Calculated properties

formula; system; functional; Ir-C distance (breaking bond) [Å]; Ir-C Mayer bond order (breaking bond); H-O distance (breaking bond) [Å]; H-O Mayer bond order (breaking bond); Ir-O distance (forming bond) [Å]; Ir-O Mayer bond order (forming bond)
transition state of the gas-phase protolysis Ir(EtCp)(cod) + HCOOH → Ir(HCOO)(cod) + EtCpH; "singlet path; EtCpH: 1-ethylcyclopentadiene, cod: 1,5-cyclooctadiene"; ωB97X-D3(BJ); 2.25; 0.88; 1.23; 0.44; 2.14; 0.36